Calculated properties

[HSE06@PBE] Pb3ZrSn2O9 in Pmm2: theoretical band gap = 3.1 eV
[rev-vdW-DF2] HfMoS3Te in P3m1, no. 156: density of states within about 0.2 eV of the Fermi level = 0.268 states/eV per atom
[DFT (PBE)] SnHfO4 in I41/a, no. 88: mean electron effective mass = 0.39 electron masses
[DFT (PBE)] ordered Al0.5Ga0.5N in P3m1, no. 156, -1.5% uniaxial strain along [1-100]: lattice constant a = 3.141 Å, lattice constant c = 5.155 Å, density = 4.657 g/cm³, mean distance to the nearest neighbour = 1.916 Å, shortest distance from N to its first shell of neighbours = 1.907 Å, longest distance from N to its first shell of neighbours = 1.981 Å